Q: What does PBEsol give for MgCd3Zn2S6 [P3m1] (on the lattice of MgCd3Zn2Se6)?
A: The mean electron effective mass is 0.13 electron masses.

Task: estimate the r²SCAN+D3(BJ) result for rhombohedral rhodium dioxide (RhO2) [R-3m, rhombohedral] (in the CoO2 lattice).
Answer: mean distance to the nearest neighbour 1.960 Å and mean distance from the Rh site to its 6 nearest neighbours 1.960 Å